hydroxylated α-cristobalite SiO$_2$(101) (single silanols, 4.9 OH/nm²), Al atom (in C2H6Al; bonded to 2 C, and to 2 O of the surface) of the adsorbed product of the step O-SiMe3* + AlMe3 → O-AlMe2* + SiMe4 (earlier: SiMe3(NMe2) binds at O-H and loses NMe2 as HNMe2), surface coverage 0.61 nm⁻² by r2SCAN on r2SCAN+rVV10 geometries (remark: the product may have lower forms) -> ground-state partial charge on Al from Bader analysis 2.37 e, Bader atomic charge q(Al) in the core-hole final state, hole charge counted 2.59 e, core-hole-induced increase in the adsorbate's Bader electron count (overestimates CT) 0.23
reaction BHF(g) + e⁻ → BF⁺(g) + H(g) + 2e⁻ by CCSD(T)//ωB97X-D3(BJ) (remark: not checked against measurements) -> 0 K thermochemical threshold energy 13.06 eV
gas-phase protolysis MoO2Cl2 + CH3CH(CH3)OH → MoO2(CH3CH(CH3)O)Cl + HCl by CCSD(T)//ωB97X-D3(BJ) (remark: the same calculation in ωB97M-V missed its lab check on transition metals' reaction enthalpies) -> Δ$_r$H(298 K) -5.0 kJ/mol
amorphous In-Ga mixed oxide with a molar In-to-Ga ratio of 1:2, O atom (bonded to 3 Ga at 1.84 to 1.96 Å) (the lower in coupling of 2 such), quenched structure 2, no defects by r2SCAN with semicore states (remark: such values missed their lab check; a learned potential made the glass) -> ¹⁷O NMR quadrupolar coupling parameter C_Q 5.22 MHz
gas-phase dissociation SiF(OEt)⁻ → SiF⁻ + OEt by ωB97M-V//ωB97X-D3(BJ) (remark: not checked against measurements; a structure keeps a stray imaginary mode; the ion is at best metastable) -> ΔE of dissociation at 0 K 4.12 eV
low-density a-InGaZnO$_4$ model with ρ = 5.53 g·cm⁻³, In atom (bonded to 5 O at 2.06 to 2.23 Å), quenched structure 2, no defects by r2SCAN with semicore states (remark: such values missed their lab check, which had only other elements; a learned potential made the glass) -> ¹¹⁵In quadrupole coupling C_Q (eQV_zz/h) 328 MHz
a free-standing (001) film of 6 cation layers cut from polar orthorhombic (Pca21) ZrO2, polar axis c, with 2 NH3 taken up on each face per 27 Å² cell, faces named by its polarization as cut by r2SCAN+rVV10 (remark: not checked against measurements; the film left that phase as it relaxed, and what it became depends on the search) -> ⟨M–O⟩ bond length of 4-coordinated O at the negative polar (P⁻) termination 2.19 angstrom, mean atoms-in-molecules (AIM) charge per O atom bonded to 4 cations at the negative (P−) polar face -1.37 e, d$_{avg}$(OH–cation) for 1-coordinate OH at the negative polar surface 2.11 angstrom, average QTAIM charge of OH with 1 cation neighbor at the surface with negative polarization charge -0.70 e
Ir atom dissolved interstitially in amorphous Ir$_{45}$Ta$_{55}$, initially placed in the largest voids and relaxed, averaged over sites by PBEsol on r2SCAN geometries (remark: not checked against measurements; a learned potential made the glass) -> dissolution energy relative to bulk Ir -0.56 eV, solution energy at the saddle point of the lowest-barrier hop, relative to bulk Ir 1.04 eV
isolated neutral Na–Cu atom pair, state: lowest found, energy reference: free atoms by scalar-relativistic LDA (remark: not checked against measurements) -> interatomic potential energy U(r) at r = 1.6 Å 1.643 eV, interatomic potential energy U(r) at r = 1.8 Å -0.432 eV, interatomic potential energy U(r) at r = 2 Å -1.444 eV, interatomic potential energy U(r) at r = 2.2 Å -1.905 eV
reaction 3 AlH3(N(CH3)3)(g) + MoF6(g) → Mo(s) + 3 AlHF2(g) + 3 N(CH3)3(g) + 3 H2(g) by r2SCAN+rVV10//rev-vdW-DF2 (remark: this method missed its lab check, putting depositions too far uphill) -> electronic energy of reaction -4.87 eV, reaction free energy at 200 °C with each gas at 1 bar -8.54 eV, reaction free energy at 300 °C with each gas at 1 bar -9.24 eV, reaction free energy at 400 °C with each gas at 1 bar -9.95 eV
gaseous CHF2I, name: difluoroiodomethane by binary-encounter-Bethe (BEB) theory on Hartree-Fock orbitals with an ωB97M-V threshold (remark: not checked against measurements) -> total electron-impact ionization cross section at 12 eV 0.735 Å², total electron-impact ionization cross section at 15 eV 1.91 Å², total electron-impact ionization cross section at 20 eV 3.53 Å², total electron-impact ionization cross section at 30 eV 5.98 Å², total electron-impact ionization cross section at 50 eV 8.05 Å², total electron-impact ionization cross section at 70 eV 8.53 Å²
the reaction W(cyclo[CCHCHCHCH])(Cp)* → W(Cp)* + cyclo[CCHCHCHCH]* on W(110) by r2SCAN+rVV10//rev-vdW-DF2 (remark: this method puts whole depositions too far uphill) -> reaction energy for separately adsorbed reactants and products 0.37 eV